DFT results

formula; method; result
Pm-3m LaAlO3(110) on R-3m GeSb2Te4(0001); r2SCAN+rVV10 with HSE06 band edges; "valence offset (film less substrate) -2.84 eV; conduction offset (film less substrate) 1.80 eV"
SrHfO3 (001) on a rhombohedral BaTiO3 (11-20) substrate; r2SCAN+rVV10; "work of separation 3.13 J/m²; shortest distance across 1.92 Å; interface dipole 0.367 eV"